Relaxed structures from a DFT study of B on Be's site next to F on O's site in BeO (P63mc)

They can include metastable forms and reference structures, such as a clean host or a free molecule. Learned potentials proposed many of the starting structures, and made any amorphous part.

A periodic cell (BBe149FO149, charge +1, net moment 1 μB), relaxed in HSE06:
300
Lattice="13.4213 0 0 -6.7107 11.6232 0 0 0 13.0724" pbc="T T T"
Be -0.002 1.55 0.002
Be 5.362 1.549 0.003
Be 2.679 1.55 0.007
Be 1.334 3.878 0.007
Be 4.011 3.882 0.014
Be 6.7 3.881 0.001
Be -0.006 6.203 0.002
Be 2.672 6.206 0.01
Be 5.355 6.209 0.014
Be 8.05 6.205 0.003
Be -4.028 8.526 0.003
Be -1.346 8.526 0
Be 1.336 8.527 0.002
Be 4.019 8.529 0.007
Be 6.707 8.528 0.007
Be -5.37 10.849 0.003
Be -2.687 10.849 0.003
Be 5.367 10.85 0.002
O 0.001 1.549 1.646
O 10.738 1.549 1.636
O 5.367 1.553 1.645
O 8.052 1.554 1.634
O -1.343 3.875 1.64
O 6.71 3.875 1.642
O 9.391 3.873 1.634
O -2.688 6.2 1.642
O -0.003 6.201 1.647
O 8.049 6.199 1.645
O -4.029 8.524 1.648
O -1.345 8.526 1.645
O 1.339 8.526 1.647
O -5.368 10.848 1.649
O 2.683 10.849 1.64
O 5.369 10.848 1.646
O -2.685 10.85 1.648
O -0.002 10.851 1.642
O 2.685 1.551 1.651
O 1.341 3.876 1.65
O 4.025 3.876 1.654
O 2.681 6.201 1.653
O 5.366 6.199 1.654
O 4.025 8.524 1.65
O 6.71 8.523 1.651
Be 1.343 0.774 2.181
Be 4.025 0.775 2.181
Be 6.708 0.774 2.169
Be 9.399 0.773 2.164
Be 12.082 0.773 2.175
Be 0.001 3.099 2.177
Be 2.682 3.1 2.184
Be 5.366 3.1 2.178
Be 8.054 3.099 2.168
Be 10.741 3.097 2.164
Be -1.343 5.425 2.175
Be 1.338 5.426 2.182
Be 4.022 5.427 2.186
Be 6.709 5.426 2.178
Be 9.394 5.427 2.169
Be -2.686 7.75 2.178
Be -0.003 7.75 2.178
Be 2.681 7.751 2.182
Be 5.367 7.751 2.184
Be 8.052 7.75 2.181
Be -4.027 10.074 2.181
Be -1.344 10.074 2.178
Be 1.341 10.074 2.175
Be 4.027 10.073 2.177
Be 6.712 10.074 2.181
O 1.348 0.774 3.828
O 4.032 0.778 3.831
O 6.709 0.773 3.817
O 9.404 0.768 3.81
O 12.085 0.771 3.822
O 0.007 3.098 3.823
O 2.691 3.101 3.832
O 5.375 3.101 3.831
O 8.06 3.095 3.821
O 10.748 3.095 3.81
O -1.342 5.424 3.822
O 1.343 5.425 3.827
O 4.028 5.423 3.834
O 6.713 5.418 3.831
O 9.396 5.427 3.817
O -2.684 7.748 3.825
O -0.001 7.749 3.825
O 2.684 7.748 3.827
O 5.371 7.743 3.832
O 8.053 7.742 3.831
O -4.024 10.072 3.829
O -1.342 10.074 3.825
O 1.343 10.073 3.822
O 4.031 10.068 3.823
O 6.715 10.069 3.828
Be 8.061 1.527 4.321
Be 10.746 1.544 4.345
Be -1.331 3.874 4.347
Be 6.717 3.871 4.338
Be 9.419 3.879 4.321
Be 2.69 10.839 4.347
Be 0.006 1.548 4.355
Be 2.687 1.55 4.36
Be 5.372 1.551 4.356
Be 1.346 3.876 4.357
Be 4.029 3.876 4.361
Be -2.68 6.201 4.351
Be 0.001 6.201 4.355
Be 2.682 6.2 4.358
Be 5.369 6.196 4.361
Be 8.054 6.196 4.356
Be -4.026 8.522 4.359
Be -1.342 8.524 4.355
Be 1.341 8.523 4.355
Be 4.027 8.52 4.357
Be 6.712 8.521 4.36
Be -5.366 10.847 4.358
Be -2.683 10.848 4.359
Be 0.001 10.844 4.351
Be 5.373 10.844 4.355
O 0.01 1.548 6.003
O 8.069 1.52 5.966
O 10.748 1.543 5.999
O 2.693 1.552 6.01
O 5.38 1.567 6.023
O -1.324 3.874 5.995
O 1.354 3.876 6.005
O 4.046 3.875 6.021
O 6.746 3.854 6.021
O 9.428 3.875 5.966
O -2.684 6.197 6.002
O 0.001 6.201 6.003
O 2.685 6.198 6.007
O 5.378 6.182 6.021
O 8.044 6.18 6.023
O -4.03 8.518 6.009
O -1.344 8.525 6.004
O 1.341 8.522 6.003
O 4.031 8.513 6.005
O 6.713 8.515 6.01
O -5.364 10.846 6.006
O 0.002 10.85 6.002
O 2.693 10.833 5.995
O 5.375 10.841 6.003
O -2.681 10.854 6.009
Be 8.113 3.065 6.372
Be 9.421 0.745 6.519
Be 1.35 0.772 6.536
Be 4.032 0.78 6.54
Be 6.718 0.77 6.518
Be 12.095 0.766 6.531
Be 0.016 3.097 6.531
Be 2.689 3.1 6.537
Be 5.388 3.113 6.529
Be 10.776 3.092 6.519
Be -1.336 5.424 6.53
Be 1.341 5.426 6.536
Be 4.018 5.429 6.543
Be 6.709 5.4 6.529
Be 9.403 5.42 6.518
Be -2.684 7.749 6.533
Be -0.002 7.75 6.534
Be 2.682 7.749 6.536
Be 5.371 7.745 6.537
Be 8.051 7.742 6.54
Be -4.024 10.072 6.537
Be -1.342 10.073 6.533
Be 1.345 10.068 6.53
Be 4.036 10.061 6.531
Be 6.717 10.068 6.536
F 8.445 2.873 7.987
O 9.435 0.715 8.177
O 1.357 0.772 8.184
O 4.05 0.801 8.19
O 6.73 0.799 8.175
O 12.101 0.762 8.179
O 0.022 3.096 8.18
O 2.689 3.105 8.188
O 10.809 3.095 8.177
O -1.342 5.425 8.18
O 1.333 5.428 8.185
O 3.996 5.442 8.197
O 9.384 5.395 8.175
O -2.69 7.744 8.182
O 5.366 7.742 8.188
O 8.042 7.715 8.19
O -0.006 7.752 8.182
O 2.677 7.755 8.185
O -4.022 10.071 8.184
O -1.341 10.08 8.182
O 1.342 10.073 8.18
O 4.04 10.056 8.18
O 6.72 10.062 8.184
O 5.387 3.199 8.255
O 6.634 5.359 8.255
Be 8.102 1.423 8.72
Be 0.015 1.545 8.715
Be 10.773 1.529 8.709
Be 2.688 1.554 8.722
Be 5.389 1.558 8.74
Be -1.3 3.875 8.715
Be 1.34 3.88 8.719
Be 3.964 3.916 8.747
Be 9.529 3.896 8.72
Be -2.677 6.204 8.711
Be -0.006 6.206 8.716
Be 2.655 6.216 8.724
Be 5.302 6.233 8.747
Be 8.056 6.178 8.74
Be -4.03 8.519 8.716
Be -1.346 8.526 8.715
Be 1.334 8.525 8.716
Be 4.021 8.523 8.719
Be 6.709 8.518 8.722
Be -5.363 10.845 8.717
Be 0 10.839 8.711
Be 2.704 10.811 8.716
Be 5.38 10.837 8.715
Be -2.681 10.854 8.716
B 6.531 3.978 8.825
O 8.05 1.565 10.327
O 6.612 3.931 10.316
O 9.38 3.869 10.327
O 10.739 1.549 10.353
O 0.001 1.55 10.361
O 2.681 1.555 10.366
O 5.364 1.565 10.367
O -1.344 3.876 10.361
O 1.331 3.879 10.365
O 3.99 3.889 10.379
O -2.696 6.196 10.355
O -0.011 6.204 10.362
O 2.666 6.21 10.369
O 5.338 6.223 10.379
O 8.037 6.195 10.367
O -4.033 8.523 10.36
O -1.349 8.528 10.359
O 1.333 8.53 10.362
O 4.017 8.531 10.365
O 6.705 8.524 10.366
O -5.369 10.849 10.363
O 2.682 10.849 10.361
O 5.368 10.847 10.361
O -2.687 10.854 10.36
O -0.003 10.86 10.355
Be 1.339 0.774 10.898
Be 4.015 0.773 10.9
Be 6.703 0.778 10.896
Be 9.405 0.773 10.892
Be 12.085 0.772 10.894
Be -0.004 3.099 10.899
Be 2.657 3.101 10.909
Be 5.299 3.099 10.922
Be 8.043 3.105 10.855
Be 10.744 3.092 10.892
Be -1.346 5.427 10.895
Be 1.327 5.43 10.901
Be 3.996 5.442 10.919
Be 9.389 5.43 10.896
Be 6.676 5.485 10.922
Be -2.689 7.752 10.894
Be -0.008 7.753 10.896
Be 2.672 7.759 10.901
Be 5.354 7.772 10.909
Be 8.048 7.759 10.9
Be -4.029 10.075 10.896
Be -1.347 10.076 10.894
Be 1.338 10.076 10.895
Be 4.025 10.077 10.899
Be 6.71 10.076 10.898
O 1.34 0.775 12.542
O 4.023 0.778 12.541
O 6.707 0.782 12.531
O 9.388 0.782 12.529
O 12.077 0.776 12.537
O -0.005 3.1 12.541
O 2.676 3.102 12.549
O 5.357 3.107 12.541
O 8.032 3.112 12.498
O 10.728 3.102 12.529
O -1.349 5.426 12.537
O 1.334 5.427 12.545
O 6.699 5.431 12.541
O 9.387 5.424 12.531
O -2.689 7.749 12.537
O 8.048 7.75 12.541
O -0.005 7.752 12.54
O 2.678 7.754 12.545
O 5.362 7.755 12.549
O -4.028 10.074 12.54
O -1.345 10.077 12.537
O 1.337 10.078 12.537
O 4.023 10.078 12.541
O 6.709 10.075 12.542
O 4.015 5.431 12.553
Be 8.047 1.555 13.06
Be 10.737 1.55 13.066
Be -1.345 3.877 13.069
Be 9.388 3.877 13.06
Be -2.687 6.202 13.071
Be -0.003 10.849 13.071
Be 2.68 10.85 13.07

A periodic cell (BBe149FO149), relaxed in HSE06:
300
Lattice="13.4213 0 0 -6.7107 11.6232 0 0 0 13.0724" pbc="T T T"
Be 0.001 1.567 0.005
Be 2.687 1.563 0.003
Be 10.736 1.561 0.004
Be -1.34 3.886 0
Be 1.346 3.887 -0.001
Be 5.368 6.245 0.006
Be 8.068 6.272 0.008
Be -1.344 8.524 0.002
Be 1.342 8.524 -0.001
Be 4.017 8.547 0.009
Be -4.004 8.572 0.043
Be -0.001 10.843 0
Be -5.367 10.873 0.014
Be -2.682 10.86 0.005
Be 2.683 10.853 0
Be 5.361 10.873 0.011
Be 6.699 8.581 0.071
O 2.689 1.561 1.647
O 5.373 1.561 1.636
O 8.05 1.561 1.633
O 10.733 1.56 1.647
O -1.342 3.883 1.645
O 1.346 3.883 1.645
O 4.032 3.884 1.635
O 6.713 3.899 1.597
O 9.392 3.885 1.633
O -2.686 6.207 1.647
O 0.001 6.204 1.646
O 2.688 6.206 1.644
O 5.374 6.211 1.644
O 8.053 6.215 1.649
O 1.34 8.528 1.649
O 0 10.854 1.646
O 2.679 10.857 1.648
O 0 1.562 1.65
O -4.008 8.548 1.686
O -1.339 8.529 1.652
O 4.017 8.538 1.662
O 6.702 8.554 1.695
O -5.366 10.864 1.662
O -2.679 10.861 1.653
O 5.363 10.865 1.659
Be 1.343 0.788 2.184
Be 4.029 0.784 2.179
Be 6.711 0.779 2.172
Be 9.393 0.781 2.175
Be 12.077 0.788 2.183
Be 0.001 3.109 2.179
Be 2.687 3.108 2.175
Be 5.375 3.113 2.158
Be 8.05 3.112 2.157
Be 10.736 3.108 2.173
Be -1.343 5.432 2.178
Be 1.344 5.432 2.177
Be 4.029 5.434 2.173
Be 6.714 5.439 2.171
Be 9.395 5.435 2.176
Be -2.679 7.758 2.193
Be 0 7.754 2.182
Be 2.682 7.757 2.183
Be 5.361 7.767 2.191
Be 8.057 7.772 2.19
Be -4.021 10.09 2.199
Be -1.342 10.077 2.183
Be 1.341 10.077 2.18
Be 4.022 10.084 2.187
Be 6.708 10.099 2.203
O 1.343 0.784 3.828
O 4.027 0.778 3.824
O 6.71 0.775 3.818
O 9.392 0.777 3.82
O 12.078 0.784 3.826
O 0.001 3.106 3.824
O 2.686 3.105 3.82
O 5.371 3.102 3.806
O 8.05 3.101 3.805
O 10.736 3.104 3.818
O -1.342 5.428 3.824
O 1.342 5.429 3.824
O 4.025 5.427 3.817
O 6.71 5.424 3.816
O 9.395 5.426 3.82
O -2.684 7.75 3.837
O -0.001 7.751 3.83
O 2.682 7.751 3.83
O 5.365 7.753 3.833
O 8.052 7.753 3.834
O -4.026 10.081 3.841
O -1.344 10.074 3.83
O 1.34 10.074 3.827
O 4.024 10.079 3.831
O 6.71 10.086 3.843
Be 5.368 1.549 4.346
Be 8.051 1.548 4.345
Be 4.027 3.878 4.345
Be 6.71 3.872 4.338
Be 9.394 3.875 4.343
Be 5.365 6.204 4.349
Be 0 1.556 4.358
Be 2.685 1.554 4.356
Be 10.735 1.553 4.353
Be -1.342 3.879 4.354
Be 1.343 3.88 4.355
Be -2.684 6.201 4.36
Be -0.001 6.202 4.359
Be 2.683 6.203 4.357
Be 8.054 6.203 4.353
Be -4.029 8.525 4.371
Be -1.344 8.523 4.367
Be 1.34 8.523 4.363
Be 4.024 8.527 4.364
Be 6.71 8.529 4.367
Be -2.685 10.849 4.366
Be -0.002 10.845 4.358
Be 2.682 10.849 4.359
Be -5.367 10.857 4.368
Be 5.364 10.856 4.363
O 5.365 1.539 5.994
O 8.051 1.539 5.994
O 10.735 1.547 5.997
O 0 1.553 6.002
O 2.685 1.55 6.001
O -1.342 3.874 5.999
O 1.343 3.876 6.001
O 4.027 3.871 5.993
O 6.709 3.855 5.982
O 9.394 3.863 5.987
O -2.686 6.195 6.003
O -0.001 6.197 6.006
O 2.685 6.197 6.004
O 5.363 6.197 5.99
O 8.05 6.19 5.995
O -4.036 8.515 6.019
O -1.349 8.517 6.013
O 1.34 8.519 6.009
O 4.026 8.522 6.009
O 6.71 8.522 6.012
O -2.69 10.84 6.012
O -0.004 10.84 6.005
O 2.682 10.843 6.005
O -5.366 10.852 6.007
O 5.363 10.852 6.003
Be 1.341 0.776 6.536
Be 4.02 0.764 6.533
Be 6.708 0.763 6.528
Be 9.398 0.766 6.53
Be 12.08 0.776 6.533
Be 0.001 3.101 6.533
Be 2.682 3.098 6.53
Be 5.358 3.083 6.508
Be 8.06 3.084 6.507
Be 10.741 3.094 6.526
Be -1.344 5.423 6.538
Be 1.342 5.426 6.538
Be 4.025 5.423 6.529
Be 6.701 5.413 6.493
Be 9.397 5.413 6.523
Be -0.004 7.746 6.544
Be 2.686 7.748 6.545
Be 5.368 7.747 6.543
Be -1.348 10.064 6.543
Be 1.341 10.066 6.539
Be 4.028 10.069 6.544
Be 6.709 10.081 6.531
Be -2.696 7.743 6.551
Be 8.043 7.734 6.556
Be -4.036 10.062 6.552
O 6.683 5.37 8.117
O 1.343 0.782 8.18
O 4.017 0.757 8.18
O 6.707 0.758 8.178
O 9.398 0.763 8.177
O 12.082 0.782 8.176
O 0.004 3.103 8.179
O 2.686 3.097 8.177
O 5.361 3.073 8.164
O 8.054 3.076 8.166
O 10.745 3.087 8.169
O -1.344 5.42 8.184
O 1.345 5.425 8.185
O 4.028 5.414 8.178
O 9.402 5.39 8.157
O -2.706 7.735 8.199
O -0.007 7.744 8.189
O 2.689 7.743 8.189
O 5.376 7.733 8.188
O 8.025 7.7 8.212
O -4.045 10.051 8.199
O -1.352 10.059 8.188
O 1.341 10.063 8.184
O 4.032 10.066 8.188
O 6.709 10.098 8.157
Be 6.706 3.841 8.576
Be 2.681 1.546 8.712
Be 5.358 1.516 8.702
Be 8.056 1.518 8.701
Be 10.742 1.542 8.709
Be 0.001 1.555 8.714
Be 9.409 3.85 8.7
Be -1.339 3.872 8.71
Be 1.344 3.877 8.711
Be 4.022 3.867 8.7
Be 8.03 6.102 8.69
Be -2.699 6.185 8.717
Be -0.002 6.196 8.718
Be 2.693 6.197 8.719
Be 5.386 6.173 8.694
Be -1.361 8.507 8.726
Be 1.344 8.512 8.722
Be 4.043 8.511 8.748
Be 6.705 8.558 8.711
Be -2.701 10.822 8.72
Be -0.006 10.825 8.715
Be 2.689 10.831 8.717
Be -5.374 10.855 8.719
Be 5.367 10.858 8.715
Be -4.072 8.485 8.764
O 7.975 5.74 10.241
F 6.687 3.612 10.277
O 9.435 3.785 10.35
O 5.443 6.105 10.336
O 6.672 8.758 10.309
O 5.351 1.503 10.355
O 8.06 1.505 10.353
O 10.74 1.541 10.358
O 0.003 1.568 10.363
O 2.69 1.557 10.361
O -1.335 3.872 10.359
O 1.351 3.88 10.359
O 4.04 3.851 10.352
O -2.721 6.171 10.362
O -0.001 6.194 10.363
O 2.718 6.187 10.364
O -4.107 8.48 10.402
O -1.371 8.503 10.37
O 1.343 8.508 10.365
O 4.05 8.512 10.375
O -2.702 10.821 10.365
O -0.008 10.823 10.361
O 2.684 10.83 10.361
O -5.361 10.898 10.368
O 5.345 10.907 10.362
Be 4.006 0.741 10.893
Be 6.707 0.738 10.89
Be 9.412 0.742 10.89
Be 1.348 0.8 10.898
Be 12.076 0.798 10.897
Be 5.282 3.01 10.903
Be 8.15 3.011 10.896
Be 0.007 3.111 10.893
Be 2.679 3.1 10.891
Be 10.768 3.074 10.894
Be 9.371 5.339 10.881
Be -1.354 5.424 10.891
Be 1.355 5.431 10.892
Be 4.071 5.407 10.895
Be -2.749 7.731 10.905
Be -0.009 7.743 10.895
Be 2.722 7.749 10.894
Be -4.057 10.049 10.903
Be -1.358 10.05 10.896
Be 1.344 10.054 10.893
Be 4.041 10.054 10.893
Be 6.692 10.193 10.9
B 6.848 6.21 11.032
Be 5.595 7.725 10.957
Be 7.766 7.85 11.066
O 1.345 0.8 12.547
O 4.029 0.785 12.539
O 6.711 0.774 12.534
O 9.394 0.782 12.537
O 12.077 0.799 12.547
O 0.004 3.115 12.541
O 2.693 3.113 12.536
O 5.378 3.108 12.508
O 8.051 3.107 12.502
O 10.738 3.109 12.541
O -1.347 5.432 12.539
O 1.349 5.433 12.538
O 4.046 5.438 12.537
O 9.381 5.441 12.53
O 6.727 5.493 12.454
O -0.002 7.752 12.542
O 2.686 7.756 12.546
O -1.344 10.075 12.544
O 1.341 10.075 12.541
O 4.024 10.092 12.547
O -2.69 7.758 12.555
O 5.36 7.798 12.601
O -4.022 10.104 12.554
O 6.704 10.122 12.561
O 8.072 7.859 12.676
Be 6.718 3.908 13.006
Be 5.373 1.548 13.07
Be 8.051 1.547 13.066
Be 4.03 3.892 13.067
Be 9.397 3.894 13.065
Be -2.689 6.212 13.069
Be 0 6.205 13.07
Be 2.69 6.212 13.068

A periodic cell (BBe149FO149, charge -1, net moment 1 μB), relaxed in HSE06:
300
Lattice="13.4213 0 0 -6.7107 11.6232 0 0 0 13.0724" pbc="T T T"
Be 2.676 1.546 0.002
Be -0.006 1.55 0
Be 1.331 3.872 0.004
Be 4.009 3.867 0.009
Be -0.01 6.202 0.004
Be 2.652 6.203 0.018
Be 1.33 8.529 0.005
Be 6.686 8.545 0.046
Be 3.988 8.553 0.033
Be 2.674 10.862 0.002
Be 5.359 10.856 0.003
Be 5.273 6.237 0.083
O -0.007 1.552 1.649
O 5.361 1.551 1.648
O 8.044 1.558 1.64
O 10.729 1.557 1.643
O -1.35 3.876 1.643
O 6.693 3.88 1.639
O 9.384 3.883 1.631
O -2.696 6.202 1.636
O 8.034 6.198 1.641
O -1.346 8.528 1.645
O -2.687 10.851 1.649
O -0.005 10.853 1.647
O 2.677 1.55 1.651
O 1.333 3.876 1.653
O 4.013 3.875 1.66
O -0.01 6.203 1.651
O 2.663 6.205 1.668
O 5.329 6.214 1.702
O -4.028 8.531 1.652
O 1.33 8.53 1.656
O 3.997 8.542 1.682
O 6.694 8.537 1.683
O -5.375 10.852 1.652
O 2.673 10.859 1.653
O 5.358 10.856 1.655
Be 1.337 0.776 2.179
Be 4.022 0.776 2.178
Be 6.704 0.78 2.173
Be 9.385 0.784 2.175
Be 12.071 0.781 2.178
Be -0.008 3.1 2.178
Be 2.676 3.098 2.184
Be 5.36 3.102 2.177
Be 8.037 3.108 2.162
Be 10.727 3.106 2.167
Be -1.353 5.427 2.17
Be 1.329 5.426 2.188
Be 4.001 5.423 2.206
Be 6.693 5.427 2.179
Be 9.38 5.43 2.164
Be -2.691 7.755 2.169
Be -0.009 7.754 2.181
Be 2.667 7.756 2.199
Be 5.345 7.766 2.207
Be 8.047 7.753 2.173
Be -4.03 10.076 2.176
Be -1.347 10.077 2.176
Be 1.334 10.08 2.182
Be 4.013 10.086 2.193
Be 6.703 10.085 2.191
O 1.339 0.777 3.826
O 4.024 0.776 3.824
O 6.708 0.776 3.821
O 9.391 0.778 3.822
O 12.075 0.778 3.825
O -0.003 3.1 3.824
O 2.679 3.099 3.829
O 5.364 3.101 3.826
O 8.046 3.101 3.812
O 10.735 3.1 3.812
O -1.343 5.424 3.815
O 1.338 5.423 3.833
O 4.016 5.423 3.845
O 6.705 5.425 3.827
O 9.392 5.426 3.813
O 2.677 7.75 3.843
O -2.683 7.752 3.815
O -0.002 7.75 3.828
O 5.359 7.754 3.847
O 8.05 7.751 3.824
O -4.028 10.078 3.823
O -1.343 10.075 3.824
O 1.339 10.075 3.83
O 4.021 10.079 3.838
O 6.706 10.081 3.833
Be -1.345 3.875 4.35
Be 9.392 3.871 4.337
Be -2.682 6.203 4.341
Be -4.024 8.527 4.349
Be 2.682 1.549 4.359
Be -0.003 1.55 4.357
Be 5.367 1.55 4.357
Be 8.049 1.552 4.352
Be 10.734 1.552 4.353
Be 1.339 3.873 4.361
Be 4.022 3.872 4.366
Be 6.708 3.875 4.356
Be -0.002 6.2 4.358
Be 2.679 6.199 4.374
Be 5.365 6.199 4.369
Be 8.049 6.2 4.351
Be -1.343 8.526 4.357
Be 1.339 8.526 4.368
Be 4.021 8.527 4.376
Be 6.706 8.528 4.361
Be -2.685 10.85 4.357
Be -5.369 10.851 4.359
Be -0.002 10.851 4.36
Be 2.681 10.852 4.364
Be 5.364 10.853 4.365
O 0.001 1.548 6.001
O 2.685 1.548 6.002
O 5.371 1.546 5.998
O 8.055 1.544 5.994
O 10.739 1.546 5.997
O -1.338 3.872 5.994
O 1.344 3.872 6.004
O 4.025 3.872 6.005
O 6.714 3.871 5.999
O 9.403 3.861 5.971
O -2.666 6.201 5.976
O 0.008 6.199 6.001
O 2.689 6.197 6.016
O 5.374 6.193 6.014
O 8.06 6.197 5.995
O -4.016 8.528 5.987
O -1.335 8.524 6.001
O 1.347 8.523 6.012
O 4.03 8.52 6.019
O 6.707 8.527 5.999
O -5.366 10.85 5.999
O -2.679 10.849 5.999
O 0.004 10.847 6.004
O 2.687 10.845 6.008
O 5.367 10.85 6.005
Be 1.345 0.773 6.537
Be 4.03 0.773 6.538
Be 6.713 0.775 6.539
Be 9.396 0.772 6.537
Be 12.08 0.773 6.538
Be 0.003 3.097 6.535
Be 2.687 3.096 6.541
Be 5.37 3.095 6.54
Be 8.059 3.094 6.529
Be 10.742 3.094 6.526
Be -1.332 5.422 6.527
Be 1.348 5.421 6.542
Be 6.717 5.415 6.544
Be 9.423 5.409 6.485
Be -2.678 7.748 6.533
Be 0.005 7.748 6.541
Be 8.06 7.766 6.514
Be -4.021 10.074 6.537
Be -1.339 10.073 6.539
Be 1.345 10.072 6.544
Be 6.713 10.077 6.535
Be 4.034 5.419 6.552
Be 2.691 7.746 6.554
Be 5.375 7.74 6.558
Be 4.03 10.069 6.55
O 9.453 5.392 8.094
O 8.062 7.772 8.133
O 1.344 0.776 8.178
O 4.027 0.772 8.175
O 6.717 0.772 8.18
O 9.405 0.765 8.178
O 12.084 0.773 8.18
O 0.008 3.094 8.179
O 2.684 3.094 8.181
O 5.359 3.09 8.162
O 8.079 3.086 8.155
O 10.755 3.088 8.17
O -1.313 5.415 8.168
O 1.356 5.417 8.183
O 4.04 5.414 8.193
O 6.748 5.422 8.197
O -2.667 7.738 8.169
O 0.014 7.744 8.182
O 2.697 7.741 8.197
O 5.383 7.726 8.203
O -4.02 10.084 8.169
O -1.336 10.071 8.18
O 1.35 10.069 8.186
O 4.037 10.062 8.192
O 6.714 10.085 8.168
Be 8.122 6.207 8.546
Be 0.005 1.545 8.715
Be 2.688 1.544 8.716
Be 5.37 1.548 8.721
Be 8.061 1.548 8.721
Be 10.742 1.544 8.712
Be -1.33 3.869 8.71
Be 1.349 3.868 8.718
Be 4.034 3.861 8.724
Be 9.406 3.865 8.684
Be -2.647 6.193 8.702
Be 0.019 6.195 8.715
Be 2.699 6.19 8.729
Be -1.333 8.521 8.719
Be 1.356 8.519 8.725
Be 6.725 8.536 8.71
Be -5.36 10.847 8.716
Be -2.682 10.847 8.72
Be 0.006 10.847 8.719
Be 2.695 10.84 8.723
Be 5.375 10.846 8.721
Be 6.722 3.845 8.759
Be 5.399 6.161 8.755
Be -4.009 8.533 8.754
Be 4.049 8.507 8.752
F 8.609 6.389 10.027
O 6.694 3.66 10.293
O 9.409 3.885 10.334
O -3.923 8.592 10.337
O 6.699 8.612 10.322
O 0 1.548 10.361
O 2.677 1.541 10.361
O 5.346 1.503 10.359
O 8.081 1.515 10.359
O 10.741 1.551 10.358
O 4.001 3.84 10.368
O -1.328 3.865 10.357
O 1.34 3.866 10.365
O 5.271 6.115 10.411
O -2.57 6.186 10.358
O 0.032 6.196 10.361
O 2.674 6.185 10.374
O -1.301 8.528 10.358
O 1.359 8.52 10.368
O 4.04 8.512 10.388
O 0.012 10.843 10.361
O 2.696 10.838 10.366
O -5.361 10.865 10.359
O -2.671 10.86 10.36
O 5.367 10.864 10.366
Be 1.344 0.77 10.893
Be 4.023 0.762 10.893
Be 6.713 0.776 10.881
Be 9.399 0.767 10.891
Be 12.077 0.777 10.893
Be 0.002 3.091 10.893
Be 2.678 3.079 10.896
Be 5.385 3.076 10.87
Be 8.016 3.112 10.865
Be 10.737 3.097 10.879
Be -1.292 5.419 10.895
Be 1.346 5.418 10.899
Be 3.975 5.368 10.928
Be 9.515 5.4 10.873
Be 0.016 7.75 10.893
Be 2.706 7.744 10.906
Be -2.679 7.776 10.872
Be -4.014 10.053 10.882
Be -1.338 10.075 10.886
Be 1.35 10.071 10.894
Be 4.037 10.057 10.9
Be 6.723 10.096 10.89
Be 7.633 7.507 11.049
Be 5.473 7.697 10.976
B 6.577 6.034 11.201
O 1.333 0.778 12.544
O 4.015 0.774 12.547
O 6.705 0.78 12.538
O 9.389 0.785 12.542
O 12.071 0.784 12.543
O -0.009 3.099 12.543
O 2.667 3.093 12.549
O 5.339 3.087 12.542
O 8.033 3.118 12.532
O 10.724 3.11 12.531
O -1.344 5.423 12.546
O 9.369 5.445 12.503
O -0.003 7.749 12.545
O -2.683 7.755 12.538
O -4.028 10.088 12.547
O -1.344 10.077 12.54
O 1.337 10.078 12.545
O 1.324 5.421 12.55
O 3.974 5.421 12.577
O 6.563 5.443 12.616
O 2.665 7.753 12.56
O 5.308 7.793 12.639
O 8.046 7.79 12.611
O 4.012 10.091 12.554
O 6.7 10.086 12.551
Be 6.666 3.869 13.038
Be 9.37 3.887 13.05
Be 8.007 6.222 13.047
Be 5.357 1.549 13.065
Be 8.041 1.566 13.058
Be 10.727 1.559 13.067
Be -1.352 3.877 13.068
Be -2.695 6.214 13.057
Be -4.028 8.54 13.056
Be -1.348 8.527 13.065
Be -5.372 10.849 13.071
Be -2.691 10.85 13.069
Be -0.006 10.855 13.067
